| Crystal | Space group | Case | Theory | Result |
|---|---|---|---|---|
| CN2NbZr2 | P-3m1 | Si atom occupying a C lattice site (Si_C), Si doping level: 11.1% | r²SCAN | unit-cell edge length a 3.255 Å; c 7.926 Å; mean dopant–neighbour distance over the 6 closest atoms 2.474 Å; relative variation of the volume per atom 1.864 % |
| MgS4Zn3 | P3m1 | P atom occupying a S lattice site (P_S) (site 7 of 8), 1/24 substitution | r²SCAN | unit-cell edge length a 3.848 Å; c 25.45 Å; mean dopant–neighbour distance over the 4 closest atoms 2.495 Å; relative variation of the volume per atom 0.455 % |